Compound & Symmetry & Method & Excess enthalpy over a mechanical mixture of P213 NiSi and P213 NiGe [meV/atom] \\
\hline
Ni2SiGe & P21 & PET-OMat-S (machine-learned potential) & 22.91 \\